formula	symmetry	system	method	result
Hf3 Mn1 N1	Cmcm	(110)-oriented surface, 12.4 Å film	DFT-PBEsol	DOS within ~0.2 eV of E_F 0.803 states/eV per atom; spin polarization ratio near the Fermi energy -2.88 %; largest atomic spin magnetic moment 2.994 Bohr magnetons
OsAl	Pm-3m	-	optB88-vdW	DOS within ~0.2 eV of E_F 0.658 states/eV per atom; Fermi-surface average of v_F 6.889 10⁵ m/s